Calculated properties

NaCaTa2N4 (space group P2/m) was studied in r²SCAN, where its density of states within about 0.4 eV of the Fermi level equals 0.244 states/eV per atom and its energy of mixing from CaTaN2 and NaTaN2 in the R-3m structure equals -10.83 meV/atom.

Within PBEsol, triclinic Mo4Se10Ta (space group P1) is found to have a density of states within about 0.4 eV of the Fermi level of 0.362 states/eV per atom.

Within optB88-vdW, substitutional rubidium on the barium site (RbBa) (14-fold site) in orthorhombic Ba5Ge2Sn (space group Fmmm) (1 in 20) is found to have a density of states within about 0.4 eV of the Fermi level of 0.697 states/eV per atom.

Within LAK, orthorhombic CaIrO8Ti2 (space group Cmmm) is found to have a density of states within about 0.4 eV of the Fermi level of 0.409 states/eV per atom.

Within BLYP, ZrTi2Al5 (space group C2/m) is found to have a density of states within about 0.4 eV of the Fermi level of 0.520 states/eV per atom.

rhombohedral Ta7V6 (space group R-3m) was studied in r2SCAN+rVV10, where its density of states within about 0.4 eV of the Fermi level equals 0.953 states/eV per atom.

Substitutional titanium on the vanadium site (Ti_V) in tetragonal O4TaV (space group I-4m2) (1 in 5) was studied in r2SCAN+rVV10, where its density of states within about 0.4 eV of the Fermi level equals 0.173 states/eV per atom, its spin polarisation near the Fermi level equals 79.56 %, its net spin moment of the cell equals 8.799 μB and its largest spin moment on one atom equals 1.751 μB.

trigonal Mo2N4RuTi (space group P-3m1) was studied in vdW-DF3-opt2, where its density of states within about 0.4 eV of the Fermi level equals 0.626 states/eV per atom.

Within LAK, a neutral hafnium-on-nickel antisite defect (HfNi) in tetragonal AlHf4Ni (space group I422) (24-atom cell) is found to have a density of states within about 0.4 eV of the Fermi level of 0.891 states/eV per atom.

Substitutional tungsten on the aluminum site (WAl) (6-fold site) in delta-Al3Pd2 (2.38% W) was studied in HISS, where its density of states within about 0.4 eV of the Fermi level equals 0.204 states/eV per atom.

Within optB88-vdW, a neutral titanium-on-ruthenium antisite defect (TiRu) (next to 4 Al, 1 Nb and 3 Ti) in monoclinic Al3NbRu6Ti2 (space group C2/m) (24-atom cell) is found to have a density of states within about 0.4 eV of the Fermi level of 0.512 states/eV per atom.

Within HSE06, a neutral O vacancy (site 1 of 2) in Ba2LaFe3O9 (space group P-3m1) (45-atom cell) is found to have a density of states within about 0.4 eV of the Fermi level of 0.056 states/eV per atom, a spin polarisation near the Fermi level of 100 %, a net spin moment of the cell of 41 μB and a largest spin moment on one atom of 3.996 μB.

Within SCAN, a neutral nitrogen-on-arsenic antisite defect (NAs) (site 2 of 2) in trigonal Al2AsGaN2 (space group P3m1) (48-atom cell) is found to have a density of states within about 0.4 eV of the Fermi level of 0.075 states/eV per atom.

A neutral Fe vacancy in Ba3Fe2InO9 (space group P-3m1) (30-atom cell) was studied in AM05, where its density of states within about 0.4 eV of the Fermi level equals 0.552 states/eV per atom and its largest spin moment on one atom equals 2.414 μB.

Within BLYP, orthorhombic AgAl4Au3La2 (space group C222) is found to have a density of states within about 0.4 eV of the Fermi level of 0.562 states/eV per atom.

Within BEEF-vdW, a neutral missing germanium atom (VGe) (9-fold site) in orthorhombic Ge3Ti5 (space group Fmmm) (32-atom cell) is found to have a density of states within about 0.4 eV of the Fermi level of 1.143 states/eV per atom.

Within optB88-vdW, orthorhombic C6Hf4MoNb (space group Amm2) is found to have a density of states within about 0.4 eV of the Fermi level of 0.434 states/eV per atom.

Within HSE06, a neutral missing tantalum atom (VTa) (next to 2 Mo, 6 Ta and 6 W) in monoclinic Mo2Ta5W5 (space group C2/m) (36-atom cell) is found to have a density of states within about 0.4 eV of the Fermi level of 0.525 states/eV per atom.

Within OFR2, substitutional copper on the gallium site (CuGa) in cubic CoGaSn (space group F-43m) (1 in 8) is found to have a density of states within about 0.4 eV of the Fermi level of 0.689 states/eV per atom.

Within r2SCAN+D3(BJ)-ATM, substitutional boron on the carbon site (BC) (next to 1 Si, 2 Ti and 1 W) in monoclinic C4SiTi2W (space group Pm) (1 in 16) is found to have a density of states within about 0.4 eV of the Fermi level of 0.305 states/eV per atom.

trigonal CNNbZr (space group P3m1) was studied in HSE06, where its density of states within about 0.4 eV of the Fermi level equals 0.193 states/eV per atom, its shear modulus (Hill average) equals 172.3 GPa, its Young's modulus (Hill average) equals 428.7 GPa, its elastic constant C11 equals 528.9 GPa, its elastic constant C12 equals 166.4 GPa and its elastic constant C13 equals 127.8 GPa.

A neutral missing hafnium atom (VHf) in tetragonal C5HfTi4 (space group I4/m) (40-atom cell) was studied in TM, where its density of states within about 0.4 eV of the Fermi level equals 0.230 states/eV per atom.

tetragonal Pd9TaY2 (space group P4/mmm) was studied in r2SCAN+rVV10+SOC, where its density of states within about 0.4 eV of the Fermi level equals 0.174 states/eV per atom.

Substitutional zinc on the nickel site (Zn_Ni) (next to 8 Ni and 4 V) in tetragonal Ni5V4 (space group I4/mmm) (1 in 15) was studied in PBEsol, where its density of states within about 0.4 eV of the Fermi level equals 1.130 states/eV per atom.

hexagonal Ni7PdSb4Zr4 (space group P-6m2) (close pair) was studied in HSE06, where its density of states within about 0.4 eV of the Fermi level equals 0.440 states/eV per atom.

Ag substituting for Cu in Zr3NiCu2Al3 (space group P31m) (1 in 6) was studied in HSE06, where its density of states within about 0.4 eV of the Fermi level equals 0.378 states/eV per atom.

Within optB86b-vdW, W substituting for Ta in Ta4CuGa (space group P4/mcc) (1 in 16) is found to have a density of states within about 0.4 eV of the Fermi level of 0.747 states/eV per atom.

Within HSE12s, neutral hydrogen at an interstitial site (H_i) in trigonal GaSn2Ti6 (space group P31m) (27-atom cell) is found to have a density of states within about 0.4 eV of the Fermi level of 0.564 states/eV per atom.

A neutral vanadium-on-molybdenum antisite defect (site 2 of 3) in rhombohedral Mo7V (space group R-3m) (32-atom cell) was studied in HSEsol, where its density of states within about 0.4 eV of the Fermi level equals 0.410 states/eV per atom.

A neutral Mo vacancy (next to 8 W) in TaW3Mo4 (space group Pmmm) (32-atom cell) was studied in HSE06, where its density of states within about 0.4 eV of the Fermi level equals 0.398 states/eV per atom.

Within r²SCAN, monoclinic HfNi3Pt4 (space group C2/m) is found to have a density of states within about 0.4 eV of the Fermi level of 0.805 states/eV per atom, a spin polarisation near the Fermi level of -47.06 % and a largest spin moment on one atom of 0.968 μB.

A neutral gold-on-zirconium antisite defect (AuZr) in orthorhombic AuGaSnZr (space group Pmmm) (32-atom cell) was studied in PBEsol, where its density of states within about 0.4 eV of the Fermi level equals 0.435 states/eV per atom.